formula & symmetry & theory & remark & E_f [eV atom⁻¹] & experiment \\
\hline
CaTl2Br4 & C2/m & rVV10 & doubtful: it includes the strain energy of another functional's geometry & -1.60 & - \\
Zn3CdC4N8 & R-3m & PET-OMAD-S (machine-learned potential) & - & -0.04 & - \\
Al3B2As5 & Imm2 & TPSS & doubtful: it includes the strain energy of another functional's geometry & -0.14 & - \\
NaLi2BiBr6 & R-3 & HSE & - & -1.38 & - \\
Na2TlInI4 & P2/m & DFT-LDA & doubtful: it includes the strain energy of another functional's geometry & -1.09 & - \\
AgCuZnAl & F-43m & DFT-LDA & - & -0.09 & - \\
Ca4AsPF2 & Pmm2 & r²SCAN & - & -2.42 & - \\
ScLiS2 & R-3m & RPA@r2SCAN & - & -1.89 & - \\
NbWS2Te2 & P3m1 & DFT-LDA & doubtful: it includes the strain energy of another functional's geometry & -0.65 & - \\
Ag2HgSiSTe3 & Cm & MS-B86bl & - & -0.15 & - \\
MgCd4Se5 & I-4 & r²SCAN & - & -0.90 & - \\
KGaSe2 & I4/mcm & PET-MAD-S 1.6 (machine-learned potential) & - & -1.12 & - \\
Y3GaInN5 & Imm2 & PET-OMat-S+D3(BJ) (machine-learned potential) & - & -1.09 & - \\
Ti3TaN & Pm-3m & SCAN & doubtful: it includes the strain energy of another functional's geometry & -0.82 & - \\
Ti5CuAl4 & P4/mmm & N12 & - & -0.34 & - \\
Li2ScGaTe4 & I-4 & SCAN+rVV10 & - & -0.87 & - \\
Cs2ThAu2Se4 & C2/m & HSE & doubtful: it includes the strain energy of another functional's geometry & -1.21 & - \\
Ga5N2AsSb2 & R3m & HSE & - & 0.09 & - \\
Ba2TiSnS6 & Fm-3m & r²SCAN & - & -1.52 & - \\
As3GaN4 & P3m1 & LAK & doubtful: it includes the strain energy of another functional's geometry & 0.74 & - \\
Zr4W & I4/m & GGA-PBEsol & - & 0.05 & - \\
Mg2Si2P3As & C2 & GGA-PBEsol & - & -0.38 & - \\
NiSi2 & Pnnm & SevenNet-0 (machine-learned potential) & doubtful: it relaxed to a cell whose proportions differ from the given one's by over 8% & -0.28 & NiSi2 (Fm-3m): formation enthalpy = -87 kJ/mol \\
Al5As2Sb3 & R3m & r2SCAN-L & - & -0.37 & - \\